La4Al3FeO12 (Im-3m); PBE; density 6.617 g/cm³; mean distance to the nearest neighbour 2.059 Å; lattice constant a 7.628 Å; mean distance from Al to its 6 nearest neighbours 1.902 Å; mean distance from Fe to its 6 nearest neighbours 1.923 Å